First-principles data

At the r²SCAN+rVV10 shifted to the HSE06 gap level, Hg$_3$SnO$_2$F$_6$ (space group P-3m1) shows a refractive index for 589 nm light polarised normal to the c axis of 1.80 and a refractive index at 589 nm for light polarized along c of 1.63. At the r2SCAN level, Ca2AgZn3Sn4 (space group P-4m2) shows a reflectance at a wavelength of 450 nm of 60 %, a reflectance at a wavelength of 550 nm of 52 %, a reflectance at a wavelength of 633 nm of 51 % and a reflectance at a wavelength of 650 nm of 52 %. At the r²SCAN+rVV10 level, C$_{28}$H$_{24}$Cd$_2$N$_6$O$_{12}$ (space group P-1) shows a mean N Bader volume of 11.0 Å^3, a mean H Bader volume of 5.2 Å^3, a mean Cd Bader volume of 14.7 Å^3, a mean C Bader volume of 9.7 Å^3 and a mean O Bader volume of 15.7 Å^3. At the r2SCAN level, FeAu$_2$ (space group I4/mmm) shows a Drude plasma energy ħΩ_p of 5.44 eV, a Fermi-surface rms average of v$_F$ of 5.69 ×10⁵ m/s, a ρλ of 10.4 ×10⁻¹⁶ Ω m², a smallest principal plasma frequency of 3.98 eV, a highest plasma frequency ω$_p$ in any direction of 6.04 eV and a resistivity–mean free path product along the best axis of 8.33 ×10⁻¹⁶ Ω m². According to r2SCAN, Ti$_2$FeNi (space group Fm-3m) has an optical absorption per unit volume of a small spherical particle in water between 400 and 700 nm of 11 μm²/μm³ and an optical absorption per unit volume of a small spherical particle in water between 700 and 1350 nm of 5.7 μm²/μm³. According to r2SCAN, Sc4TiCu5 (space group P4/mmm) (remark: metallic, and in good metals electrons carry most of the heat) has a bulk modulus divided by modulus of rigidity of 2.37, a longitudinal sound velocity v$_L$ of 5.38 km/s, a transverse speed of sound of 2.79 km/s, a mean sound velocity v$_m$ of 3.13 km/s, a Debye temperature of 366 K and a minimum phonon thermal conductivity of 0.94 W/(m·K). According to r2SCAN, Nb$_2$RuTe$_4$ (space group C2/m) has a minimum Ru–Te interatomic distance of 2.65 Å and a minimum Nb–Te interatomic distance of 2.73 Å. According to r2SCAN, La3Rh2Ag2Si4 (space group Immm) has a stiffness coefficient c$_{11}$ of 148 GPa, a stiffness coefficient c$_{12}$ of 72.6 GPa, a stiffness coefficient c$_{13}$ of 80.1 GPa, a stiffness coefficient c$_{22}$ of 191 GPa, a stiffness coefficient c$_{23}$ of 75.7 GPa and a stiffness coefficient c$_{33}$ of 167 GPa. At the r2SCAN level, Sr$_2$InGa$_3$ (space group Cm) shows an absorptive part of the interband relative permittivity at 3 eV of 18 and an absorptive part of the interband relative permittivity at 5 eV of 4.0. At the r2SCAN level, ThCo$_2$Ge$_2$ (space group I4/mmm) shows a mean imaginary part of the interband dielectric function from 800 to 2500 nm of 16. At the r2SCAN level, Ho$_2$Au$_5$F$_{21}$ (space group P-1) shows an E(VB) − E(VB−1) of 0.00 eV. At the r2SCAN level, GdAuZn$_2$ (space group Cmcm) shows a size of the Zn NMR quadrupolar coupling C$_Q$ of 6.37 MHz and a highest nuclear quadrupole resonance frequency of zinc of 1.77 MHz. According to r2SCAN, ZrNiRhIn (space group F-43m) has an absorptive part of the interband relative permittivity at 0.5 eV of 127, an absorptive part of the interband relative permittivity at 0.75 eV of 54, an absorptive part of the interband relative permittivity at 1 eV of 35, an absorptive part of the interband relative permittivity at 1.25 eV of 17, an absorptive part of the interband relative permittivity at 1.5 eV of 14 and an absorptive part of the interband relative permittivity at 2 eV of 11. According to r²SCAN+U, BaCu$_2$(AsO$_4$)$_2$ (space group P-1) has a total magnetic moment per atom of 0.0 μB/atom. According to r2SCAN, Sr2MnPaS6 (space group P21/c) has a Mn-site μ$_{spin}$ magnitude (incl. SOC) of 3.68 Bohr magnetons and a total m$_s$ (with SOC) of 4.00 μB per formula unit. According to r2SCAN, Mg$_2$BiS (space group R-3m) has a V/N of 22 Å³/atom. According to r²SCAN+rVV10, RuOF$_2$ (space group Immm) has a ⟨q$_{Bader}$⟩(Ru) of 2.01 e, a ⟨q$_{Bader}$⟩(O) of -0.82 e and a ⟨q$_{Bader}$⟩(F) of -0.60 e. According to r2SCAN, TaRuP (space group Pnma) has a resistivity–mean free path product along the worst axis of 66.5 ×10⁻¹⁶ Ω m². According to r²SCAN+rVV10, SrCdInCl$_5$ (space group C2/c) has an EFG tensor eigenvalue V$_{zz}$ for Sr of -4.24 ×10²¹ V/m², a Sr-site field-gradient asymmetry parameter of 0.33, a size of the Sr NMR quadrupolar coupling C$_Q$ of 31.3 MHz, a highest nuclear quadrupole resonance frequency of strontium of 5.16 MHz, an EFG tensor eigenvalue V$_{zz}$ for Cd of -4.75 ×10²¹ V/m² and a Cd-site field-gradient asymmetry parameter of 0.37. At the r2SCAN level, YSc$_2$Zn$_3$ (space group P4/mmm) shows an absorptive part of the interband relative permittivity at 0.5 eV of 14, an absorptive part of the interband relative permittivity at 0.75 eV of 7.0, an absorptive part of the interband relative permittivity at 1 eV of 8.0, an absorptive part of the interband relative permittivity at 1.25 eV of 18, an absorptive part of the interband relative permittivity at 1.5 eV of 21 and an absorptive part of the interband relative permittivity at 2 eV of 18. At the r2SCAN level, Nb2MoRh (space group P4/mmm) shows an electron occupation of the 4d subshell per niobium atom of 4.1, a DOS-weighted average of E − E$_F$ over occupied Nb 4d states of -2.87 eV, an electron occupation of the 4d subshell per molybdenum atom of 5.3, a DOS-weighted average of E − E$_F$ over occupied Mo 4d states of -2.45 eV, an electron occupation of the 4d subshell per rhodium atom of 8.2 and a DOS-weighted average of E − E$_F$ over occupied Rh 4d states of -3.57 eV. According to HSE06, BaZnAlF$_7$ (space group P2$_1$/c) has a theoretical E$_g$^dir of 8.23 eV and a theoretical electronic band gap E$_g$ with SOC included of 8.23 eV. At the r2SCAN level, AgVAsO$_6$ (space group C2/c) shows an electron occupation of the 4d subshell per silver atom of 9.4, a centroid of the occupied Ag 4d PDOS (E$_{VBM}$ = 0) of -2.78 eV, an electron occupation of the 3d subshell per vanadium atom of 2.8, a centroid of the occupied V 3d PDOS (E$_{VBM}$ = 0) of -3.97 eV, an electron occupation of the 4s subshell per arsenic atom of 0.6 and a centroid of the occupied As 4s PDOS (E$_{VBM}$ = 0) of -9.70 eV. At the r2SCAN level, IrCu5Ga2 (space group Pbam) shows an absorptive part of the interband relative permittivity at 0.5 eV of 70, an absorptive part of the interband relative permittivity at 0.75 eV of 64, an absorptive part of the interband relative permittivity at 1 eV of 47, an absorptive part of the interband relative permittivity at 1.25 eV of 46, an absorptive part of the interband relative permittivity at 1.5 eV of 31 and an absorptive part of the interband relative permittivity at 2 eV of 18.